DFT results

According to r2SCAN ΔSCF, a substitutional Sc impurity at the Al site in wurtzite aluminium nitride (P6_3mc, hexagonal) (charge 0, atom: N with 3 Al at 1.86 to 1.88 Å and 1 Sc at 2.04 Å, 2.0 Å from the defect) (remark: such values missed their lab check) has a N 1s core-level shift relative to the perfect crystal of -0.39 eV, a N 1s BE shift due to initial-state effects, relative to the perfect lattice of -0.26 eV and a ΔE_B(N 1s) due to final-state effects (vs. the pristine host) of -0.13 eV.
At the BEEF-vdW on rev-vdW-DF2 geometries level, an ordered monolayer of the phosphonic acid C4H11O3P (R-PO(OH)2 → RPO3* + H2, R = butyl) on unmodified cobalt (0001) (4.76 molecules per nm², 1 per cell) (remark: not checked against measurements) shows an average reaction energy per adsorbate (uncoated surface and gas as reference, negative = favourable) of -1.14 eV and a work function of the bare surface of 5.14 eV.
According to optB88-vdW//rev-vdW-DF2, CH2CCH adsorbed on Ru/Si-terminated CsCl-type RuSi(110) (remark: the same calculation in rev-vdW-DF2 missed its lab check) has a formation energy w.r.t. CH4(g) + H2(g) of 3.70 eV.
According to PBEsol ΔSCF on r2SCAN+rVV10 geometries, a C atom (in C12H27HfO3; bonded to O and 3 C; one of 3 alike) of the adsorbed product of the step N-H* + Hf(OtBu)4 → N-Hf(OtBu)3* + tBuOH on (0001) surface of β-Si3N4 with NH2 and NH coverages of 6.0 and 6.0 nm⁻² (coverage 0.67 per nm²) (remark: not checked against measurements; the product may have lower forms) has a core-level C 1s binding-energy shift (relative to C bonded to O and 3 C in gaseous Hf(OtBu)4) of -1.10 eV.
At the HSE06 level, wurtzite-structure Al0.67Sc0.33N with 8.33% of its cation sites occupied by In (stress-free, one quasi-random Al28Sc16In4N48 cell) (remark: not checked against measurements) shows a lattice parameter a of 3.293 Å and a c-axis lattice parameter of 5.074 Å.
According to r2SCAN, monoclinic (P21/c) ZrO2 with Sr on 3.12% of the cation sites and compensating vacancies on 1.56% of the O sites (clamped to the polar phase's (001) plane at +1% biaxial strain, in its own lowest orientation, one quasi-random Zr31SrO63 cell) (remark: not checked against measurements) has a shortest axis of the pseudocubic unit cell of 5.128 Å, an intermediate pseudocubic lattice parameter of 5.288 Å and a largest pseudocubic lattice parameter of 5.350 Å.
According to ωB97M-V//ωB97X-D3(BJ), gaseous Ru(iPrCp) (name: (isopropylcyclopentadienyl)ruthenium) has a spin degeneracy of the electronic ground state of 2.
At the r2SCAN+rVV10 level, the band of the Si-H stretch of SiH bonded to three Si (2 modes per cell) at the reacting site after the step Si-H* + Hf(NEtMe)4 → Si-Hf(NEtMe)3* + HNEtMe on H-passivated Si(100)-2×1 surface made up of H–Si–Si–H dimers (1.2 nm² cell) (remark: the product may have lower forms) shows a mean bond distance of the stretching bonds of 1.496 Å and a Cartesian IFC between the bonded atoms in the bond direction of 15.7 eV/Å².
At the rev-vdW-DF2 level, an adlayer of TiCp on Si-terminated TiSi(210) (axes b < c < a) (1.95 nm² cell) (remark: not checked against measurements; at best metastable in rev-vdW-DF2) shows an E_form per adsorbate (mean, 4.6 nm⁻², reference states Ti(s), CH4(g), H2(g)) of 4.55 eV.
According to r2SCAN+rVV10, the reaction O-H* + Hf(NMe2)4 → O-Hf(NMe2)3* + HNMe2 (Hf(NMe2)4 = tetrakis(dimethylamido)hafnium) at a full inhibitor layer of (3-aminopropyl)triethoxysilane (bound by APTES + H* → SiC7H18NO2* + C2H6O; 1.4 per nm²), less one molecule per cell, on non-crystalline SiO2 with 4.1 surface OH groups per square nanometer (1.45 nm² cell) (remark: not checked against measurements; from a constrained structure, not a true saddle; one patch of a glass that a learned potential made; the slab has a lower form) has a transition-state energy relative to the separated reactants of -1.18 eV.
According to r2SCAN-D4//ωB97X-D3(BJ), the gas-phase dissociative ionization e⁻ + GaMe(vinyl) → GaMe + C2H3⁺ + 2 e⁻ (remark: not checked against measurements) has a thermodynamic threshold energy at 0 K of 10.52 eV.
At the rev-vdW-DF2//r2SCAN+rVV10 level, the reaction TiCl4 → TiCl3* + Cl* on amorphous HfO2 with 6.7 OH per nm² (1.19 nm² cell) (remark: r2SCAN+rVV10 missed its lab check on barriers; a lower path may exist; a proton moves first, over the path's highest saddle; one patch of a glass that a learned potential made) shows a transition-state energy of a proton's move on adsorption (relative to the separated reactants) of -1.01 eV.
At the optB88-vdW//rev-vdW-DF2 level, the EtCp-covered Ir(111) surface (2.5 ligands/nm²) with one H adatom added (1.61 nm² cell) (remark: the same calculation in rev-vdW-DF2 missed its lab check on clean surfaces; the clean surface's cell may differ in width) shows a weakening of adsorption relative to the clean surface (positive if weaker) of 0.09 eV.
At the r2SCAN with HSE06 band edges + a polaron self-interaction correction level, a substitutional Zn impurity at the Si site in sinoite (disilicon dinitride oxide) (remark: an unsure finite-size correction; such peaks were too low in GaN) shows a vertical emission energy for radiative electron capture by the -1 state of 3.18 eV.
At the PBE0-D3(BJ) level, gaseous Cl2 shows a molecular dipole of 0.00 D, a HOMO level of -8.69 eV, a calculated HOMO–LUMO energy gap of 5.61 eV, a vibrational zero-point energy of 3.5 kJ mol⁻¹ and a standard molar entropy at 298 K of 223 J/(mol K).
According to r2SCAN, C diffusion along the Σ5 (001) twist grain boundary in fcc Rh (remark: this method missed its lab check; may depend on the cell's width) has an E_m of interstitial C along [-130] of 1.02 eV.
At the ωB97M-V//PBE0-D3(BJ) level, the gas-phase reaction AlH2(OtBu) → AlH2(OH) + Me2C=CH2 (remark: not checked against measurements) shows a reaction enthalpy at 298 K of 57.6 kJ mol⁻¹, a reaction free energy at 298 K and 1 bar of 7 kJ mol⁻¹, a reaction free energy at 500 K and 1 bar of -28 kJ mol⁻¹ and a reaction free energy at 700 K and 1 bar of -63 kJ mol⁻¹.
According to PBEsol, ZrO2:Ba (Pca2₁, 9.38% cation-site substitution, 4.69% of O sites vacant for charge balance) (stress-free, one quasi-random Zr29Ba3O61 cell) (remark: not checked against measurements; the polar phase is strongly distorted) has a bulk modulus (Voigt–Reuss–Hill average) of 165 GPa and a modulus of rigidity (Hill average) of 67 GPa.
According to r2SCAN+rVV10, the reaction Si-O + H2O → Si-OH + H-O of one molecule with one Si-O bond in amorphous Al2SiO5 (at one 1.61 Å bond picked for a low transition state, with the attacked Si bonded to 4 O, and the leaving O to 1 Si and 1 Al at an angle of 122° to the bond, with the molecule beside it, before it reacts) (remark: a learned potential made the glass; other bonds change too) has a partial charge of the attacked silicon from Bader analysis of 3.23 e, a Bader charge of the leaving oxygen of -1.62 e, a QTAIM charge of the molecule's O atom of -1.39 e and a partial charge (Bader) on the transferred H of 0.68 e.
According to r2SCAN (VASP), Y on In's site at the intrinsic stacking fault on (111) in InAs (F-43m) (charge 0) (remark: not checked against measurements) has an E_seg at the site nearest the fault plane, negative for binding of -0.109 eV and a change in the fault energy per 1% of sites (of the In sites, estimated for a dilute random solution) of -2.0 mJ/m².
According to LDA, wurtzite-structure GaN with 16.7% of its cation sites occupied by Y ((0001) film at 0% biaxial strain, one quasi-random Ga40Y8N48 cell, uniform polarization reversal through the layered hexagonal structure) has a ½ΔP on switching, c-axis component of 122.8 μC cm⁻².
According to HSE06 + Boltzmann transport with a constant mean free path, MoZn7 (Fm-3m, cubic) (r2SCAN structure) (remark: the same calculation in r2SCAN missed its lab check) has an apparent charge-carrier density from the modulus of the mean Hall constant at 295 K of 2.43 ×10²² cm⁻³ and a carrier Hall mobility normalised to a mean free path of 1 nm at 295 K of 1.58 cm2/V·s.
At the r2SCAN+rVV10 level, PbTiO3 with the perovskite structure ((001) film at +1% biaxial strain, space group Amm2, pseudocubic axes a ≤ b) (remark: not checked against measurements) shows a lattice parameter a of 4.026 Å, a b-axis length of 4.026 Å, a c-axis lattice constant of 3.867 Å, a V/f.u. of 62.67 Å³ and a mean interoctahedral B–X–B bond angle of 166.5 °.
At the r2SCAN+rVV10 level, the reaction Si-CH3 + HCl → Si-Cl + CH4 of one molecule with one Si-CH3 bond in hydrogenated amorphous silicon-carbon alloy (a-SiC:H) with 42 at.% H (model composition Si40C44H60) (lowest found in a search over such bonds) (remark: this method missed its lab check on reaction energies; the glass is a bond-switching model) shows a ΔE_rxn (vs. free molecule + empty glass, by-product removed to the gas phase, negative = favourable) of -1.36 eV.
According to r2SCAN, interstitial H in 3C-SiC (F-43m) (3C polytype, charge +1, Cs symmetry, local vibrational mode: the highest of 2, mainly a stretch of C-H) has a H→D isotope shift of the defect's harmonic vibrational frequency of -724.7 1/cm, a harmonic isotopic frequency ratio ω_H/ω_D (D substituted for the H atom of the defect) of 1.358 and a harmonic wavenumber shift on replacing ¹²C with ¹³C at a neighboring site 1.11 Å from the defect H atom of -8.3 1/cm.
According to r2SCAN, O in an interstitial position in titanium disilicide (Fddd, orthorhombic) (with a the shortest axis and c the longest) (remark: not checked against measurements) has a defect formation energy relative to the lowest-energy O site at the Ti-rich limit where a native defect becomes spontaneous of 0.31 eV, a defect formation energy relative to the lowest-energy O site at the Si-rich limit where a native defect becomes spontaneous of 1.08 eV and a relative formation energy of O (most stable site = 0) at chemical potentials midway between the two limits of 0.00 eV.
At the r2SCAN level, P21/c Hf0.5Zr0.5O2 with 6.25% of the cations replaced by Yb, charge-balanced by O vacancies at 1.56% site concentration (stress-free, one quasi-random Hf15Zr15Yb2O63 cell) (remark: not checked against measurements) shows an average ion-clamped dielectric constant ε_∞ of 4.63.
According to r2SCAN, an O atom (neighbours Zn at 1.94 Å (which has 4 O), Ga at 1.96 Å (5 O), Ga at 2.06 Å (4 O), Zn at 2.16 Å (4 O); 3.0 Å from the defect) at an O vacancy holding two H (charge +1; as one H on metal and a hydroxyl; the missing O was bonded to 3 Ga; nearest metals Ga at 1.8 Å, Ga at 1.9 Å, Ga at 2.3 Å, Zn at 2.8 Å and Ga at 3.0 Å) in amorphous ternary oxide containing gallium and zinc in a mole ratio of 5 to 1 (remark: a learned potential made the glass; this form is never the stable one in HSE06) has a s-like net spin within the atom's PAW radius of 0.009 electrons and a n_p↑ − n_p↓ within the atomic PAW sphere of 0.065 electrons.
At the optB88-vdW//rev-vdW-DF2 level, C2H6 adsorbate on Al3Ti(110), Al-terminated (remark: the same calculation in rev-vdW-DF2 missed its lab check) shows a ΔE_ads (negative for stable adsorption) of -0.25 eV and a formation energy w.r.t. CH4(g) + H2(g) of 0.46 eV.
At the r2SCAN level, the intrinsic SF on (111) in boron monoarsenide (F-43m, cubic) (under 2% compressive biaxial strain in the plane, repeated every 47 Å) (remark: not checked against measurements; a shift away from the gap comes only from the repetition) shows a calculated band-gap shrinkage of 0.001 eV, a ΔE_VBM (E_VBM minus that of the perfect crystal) of 0.043 eV and a conduction-band-edge shift with respect to the defect-free crystal, ΔE_CBM of 0.042 eV.
At the LAK on r2SCAN geometries level, a Zn atom (neighbours O at 2.00, 2.02, 2.03 and 2.44 Å; H at 1.59 Å; nearest metal Zn at 2.85 Å; 1.59 Å from the defect) at interstitial H (charge -1; as H on metal; nearest metals Zn at 1.6 Å, In at 2.1 Å, Zn at 2.8 Å, In at 3.0 Å and Ga at 3.3 Å) in amorphous InGaZnO4 (remark: such values missed their lab check; a learned potential made the glass; usually not the lowest form at this charge) shows a ⁶⁷Zn quadrupole coupling constant (C_Q) of -22.5 MHz and an EFG tensor asymmetry of 0.52.
According to HSE06 (partly with r2SCAN force constants) + T-matrix and Boltzmann transport, Fe on Ga's site in β-Ga2O3 (C2/m) (octahedral Ga site, neutral, 5 unpaired electrons, 1e20 defects/cm³) (remark: the same calculation in r2SCAN missed its lab check; leaves out scattering by the defect's spin or reorientation; the change in the bonds probably reaches beyond the atoms calculated; the longest shear waves are probably too slow) has a mean phonon-defect scattering rate at 1 THz (mass perturbation only) of 0.0031 ns⁻¹.